First-principles data

| Compound | Symmetry | Method | Calculated bandgap [eV] |
|---|---|---|---|
| BaP3 | #12 | HSE | 0.49 |